{"formula": "β-Si3N4", "sg": "P63/m", "case": "Sn on Si's site, charge -1, spin 1/2, about Cs symmetry, nucleus: Si with 4 N at 1.69 to 1.77 Å, 3.0 Å from the atom with the most spin, mean of 2 alike", "xc": "HSE06", "remark": "this charge is never the stable one; the isotropic part lacks core polarization", "principal ²⁹Si hyperfine value (smallest in size) [MHz]": -1.02, "principal ²⁹Si hyperfine value (middle in size) [MHz]": -1.43, "principal ²⁹Si hyperfine value (largest in size) [MHz]": -4.10}
{"formula": "Ta", "sg": "Im-3m", "case": "C trapped at a vacancy, C next to 6 Ta, including the vacancy's formation, C taken from CH4 with release of H2", "xc": "PBEsol on rescaled r2SCAN geometries", "remark": "not checked against measurements", "solution energy (without zero-point energy) [eV]": 3.11, "solution energy (with zero-point energy from r2SCAN) [eV]": 2.58}
{"formula": "ScBr2 on the mixed aluminum/scandium-terminated Al3Sc (111) surface", "xc": "RPBE//rev-vdW-DF2", "remark": "the same calculation in rev-vdW-DF2 missed its lab check", "formation energy (against Sc(s), HBr(g) and H2(g)) [eV]": -4.35}
{"formula": "monoclinic (P21/c) HfO2 with Y on 12.5% and Ti on 6.25% of cation sites and compensating vacancies on 3.12% of O sites", "case": "stress-free, Hf26Y4Ti2O62 SQS supercell, one configuration", "xc": "r2SCAN+rVV10", "mean static permittivity (at fixed strain)": 18.1, "lowest principal static permittivity (at fixed strain)": 14.7, "middle principal static permittivity (at fixed strain)": 18.7, "highest principal static permittivity (at fixed strain)": 20.8}
{"formula": "unmodified copper (100)", "case": "ordered monolayer of the thiol C8H18S (R-SH → RS* + ½ H2, R = octyl), 5.26 molecules/nm², 2 per cell", "xc": "r2SCAN+rVV10 on rev-vdW-DF2 geometries", "remark": "not checked against measurements; without the metal adatoms that real thiolates bind", "reaction energy per molecule (from the uncoated surface and the gas, negative if favourable) [eV]": -2.28}
{"formula": "loss of one Cl atom from adsorbed SiCl3 to the Rh(111) surface, leaving SiCl2* and Cl*", "xc": "RPBE//rev-vdW-DF2", "remark": "not checked against measurements", "reaction energy (each species adsorbed separately) [eV]": -0.59}
{"formula": "the reaction CH3OH* → CH3O* + H* on Ni/Si-terminated NiSi(111)", "xc": "harmonic transition-state theory on r2SCAN+rVV10//rev-vdW-DF2", "remark": "the same calculation in rev-vdW-DF2 missed its lab check on barriers", "log10 of the forward rate constant in s⁻¹ (200 °C)": 11.1, "log10 of the forward rate constant in s⁻¹ (300 °C)": 11.4, "log10 of the forward rate constant in s⁻¹ (400 °C)": 11.6, "log10 of the backward rate constant in s⁻¹ (300 °C, per site at unit coverages)": -2.1, "log10 of the reaction probability per collision from the gas (300 °C)": 0.0}
{"formula": "initially bare TiN(111), ending in Ti, after replacing 6.5 N per nm² by 3 Cl each", "case": "periodic surface cell, 0.93 nm² in area", "xc": "r2SCAN+rVV10", "remark": "a rebuilt layer, which a real surface needn't reach; r2SCAN+rVV10's magnetism here may be an artefact; the slab may be too thin", "number of broken back bonds in the cell": 14}
{"formula": "reaction Al(N(CH3)2)3Cl* → Al(N(CH3)2)2Cl* + N(CH3)2* on Al-terminated γ-TiAl(110)", "xc": "r2SCAN+rVV10//rev-vdW-DF2", "remark": "this method puts whole depositions too far uphill; the slab's lower magnetic state isn't used", "reaction energy (each species adsorbed separately) [eV]": -0.56}
{"formula": "amorphous ternary oxide containing indium and gallium in a mole ratio of 1 to 1", "case": "O atom (bonded to 2 In and 1 Ga; 2.53 Å from the defect) at interstitial H (charge -1; as H on metal; nearest metals Ga at 1.8 Å, In at 2.0 Å, In at 2.7 Å, In at 3.1 Å and In at 3.4 Å)", "xc": "r²SCAN", "remark": "not checked against measurements; a learned potential made the glass; usually not the lowest form at this charge; includes a lasting rearrangement of the glass; without the cell's charged background, about 0.2 eV higher per unit of positive charge; with the core hole its sign may differ", "initial-state O 1s binding-energy shift (relative to its element's mean in the defect-free film) [eV]": -0.37, "initial-state O 1s binding-energy shift (relative to the same atom without the defect) [eV]": 0.24}
{"formula": "amorphous InGaZnO4 (cooled at 3 K/ps)", "case": "Zn atom (neighbours O at 1.98, 1.99, 2.02 and 2.09 Å; H at 1.77 Å; nearest metal In at 2.97 Å; 1.77 Å from the defect) at interstitial H (charge 0; as H on metal; nearest metals Zn at 1.8 Å, Ga at 2.1 Å, Ga at 2.4 Å, Ga at 2.6 Å and Ga at 3.3 Å)", "xc": "HSE06 on r2SCAN geometries", "remark": "a learned potential made the glass; the structure isn't a minimum in HSE06; this form is never the stable one in HSE06", "net s spin on the atom (in its PAW sphere) [electrons]": -0.007, "net p spin on the atom (in its PAW sphere) [electrons]": 0.003, "net d spin on the atom (in its PAW sphere) [electrons]": 0.051}
{"formula": "hydroxylated m-ZrO2(-111) slab carrying 4.5 bridging OH per nm²", "case": "reaction O-H* + Hf(MeCp)2Me(OMe) → O-Hf(MeCp)2Me* + MeOH (Hf(MeCp)2Me(OMe) = methoxo(methyl)bis(methylcyclopentadienyl)hafnium), 1.33 nm² of surface per supercell", "xc": "HSE06-D3(BJ)//r2SCAN+rVV10", "remark": "r2SCAN+rVV10 missed its lab check on barriers; a lower path may exist", "transition-state energy (relative to the separated reactants) [eV]": -1.27}